Calculated properties

Calculations on the Cu_{i}–N_{O} complex in α-quartz O2Si (P3221) (charge +2, spin 1, about C1 symmetry, nucleus: O with 2 Si at 1.66 to 1.67 Å and 1 Cu at 2.21 Å, 3.33 Å from the atom with the most spin) with r²SCAN on HSE06 geometries yield a quadrupole coupling eQVzz/h of ¹⁷O of 4.72 MHz and a net spin on the atom (in its Voronoi cell) of 0.061 electrons. With r²SCAN on HSE06 geometries, we obtain for the point defect Cr_{Hf} in monoclinic HfO2 (charge -2, spin 2, about C1 symmetry, nucleus: O with 2 Hf at 1.99 to 2.07 Å and 1 Cr at 2.00 Å, 2.0 Å from the atom with the most spin) (remark: the sign means little, as η is near 1) a quadrupole coupling eQVzz/h of ¹⁷O of 0.54 MHz.